Simulation summary

| crystal | system | method | remark | result |
|---|---|---|---|---|
| regular O atom near the interface of SiO2 on Si0.5Ge0.5(001) strained to Si | 0.5 Å into the amorphous SiO2 from interface 2, total charge +1, reaction: H in a bond of the channel → H on the interface's O | HISS | one path at one site in one model; more than one step, with one saddle converged; not checked against measurements | ΔE‡ (forward) 1.65 eV; reverse energy barrier 1.37 eV |
| missing oxygen atom near the interface of o-HfO2(100) on a-SiO2 | 5.0 Å into the amorphous SiO2 from interface 1, total charge 0, reaction: Si-Si + a free H atom → Si• + H-Si, or a bridge of H | r2SCAN+rVV10 | one path at one site in one model; an end point may not be fully relaxed; may include a change elsewhere in the stack; the start is hardly a minimum; not checked against measurements | ΔE‡ (forward) 0.00 eV; reaction energy (negative = exothermic) -1.44 eV |
| O vacancy near the SiO2/Si(001) interface (model 3) | 0.9 Å into the Si from interface 1, total charge 0, reaction: Si-Si + H2O → Si-OH + H-Si | RPBE | one path at one site in one model; the bonds that change differ from those named; the reactants have a lower arrangement; not checked against measurements | ΔE‡ (forward) 0.47 eV; reaction energy (negative = exothermic) -0.78 eV |
| near-interfacial V_O in an amorphous Hf0.5Zr0.5O2/SiO2 bilayer, both layers amorphous | 1.2 Å into the amorphous Hf0.5Zr0.5O2 from interface 1, total charge +2, reaction: H in the O vacancy + H on a nearby anion → the vacancy + H2 | HISS | one path at one site in one model; may include a change elsewhere in the stack; not checked against measurements | ΔE‡ (forward) 1.44 eV; reverse energy barrier 1.21 eV; reaction energy (negative = exothermic) 0.23 eV |
| dangling bond on a silicon atom with two nitrogen and one oxygen nearest neighbors, in the vicinity of the Si4O5N2/Si(001) interface | 1.9 Å into the amorphous Si4O5N2 from interface 1, total charge 0, reaction: Si-F + H2O → Si-OH + HF | r2SCAN+rVV10 | one path at one site in one model; not checked against measurements | ΔE‡ (forward) 1.94 eV; reverse energy barrier 1.65 eV; reaction energy (negative = exothermic) 0.29 eV |
| an As dangling bond (backed by two Ga and one As) near the interface of Al2O3 on As-terminated GaAs(001) | 1.2 Å into the GaAs from interface 1, the upper As-terminated (001) face of GaAs against Al2O3, total charge 0, reaction: As-H → bare As + H on a nearby anion | DFT (r2SCAN) | one path at one site in one model; not checked against measurements | ΔE‡ (forward) 1.54 eV; reverse energy barrier 1.07 eV; reaction energy (negative = exothermic) 0.47 eV |
| Ga dangling bond back-bonded to three N atoms near the interface of SiO2 on the polar faces of GaN | 0.7 Å into the GaN from interface 1, the Ga face, (0001), of GaN against SiO2, total charge 0, reaction: among the atoms of Ga-H + H2O, a step that breaks Ga-H and O-H and forms Ga-O, Ga-H and H-H | hybrid DFT (HSE06) | one path at one site in one model; a more direct path may be much lower; not checked against measurements | ΔE‡ (forward) 1.05 eV; reverse energy barrier 0.04 eV |
| O vacancy near the SiO2/Si0.75Ge0.25(110) interface, with Si0.75Ge0.25 strained to Si | 0.1 Å into the Si0.75Ge0.25 from interface 1, total charge 0, reaction: Si-Si + H2O → Si-OH + H-Si | r2SCAN+rVV10 | one path at one site in one model; an end point may not be fully relaxed; not checked against measurements | ΔE‡ (forward) 1.54 eV; reverse energy barrier 2.02 eV; reaction energy (negative = exothermic) -0.48 eV |